DFT results

rhombohedral Ca$_3$Ni$_7$B$_2$ (R$\bar{3}$m, rhombohedral) was studied in r2SCAN with the coupling to phonons, where its Sommerfeld coefficient γ in r2SCAN equals 6.72 mJ/(mol K²).

Within r2SCAN with the coupling to phonons, orthorhombic Pd$_3$B (Pnma, orthorhombic) is found to have a Sommerfeld coefficient γ in r2SCAN of 4.22 mJ/(mol K²).

Within r2SCAN with the coupling to phonons, rhombohedral TiNb$_2$C$_2$ (R$\bar{3}$m, rhombohedral) is found to have a Sommerfeld coefficient γ in r2SCAN of 3.25 mJ/(mol K²).